Compound  Space group  Functional  Enthalpy of mixing ΔH_mix from the Cc end members MgBe₂Se₃ and MgBe₂S₃ [meV atom⁻¹]
MgBe₂SeS₂  Cc, No. 9  optB86b-vdW  3.742